DFT results

Calculations on a nanosheet of GaInSe$_3$ (Cmc2$_1$, No. 36) (1 layer) with PET-OMat-S+D3(BJ) (machine-learned potential) yield an energy of cleavage of 0.32 J/m².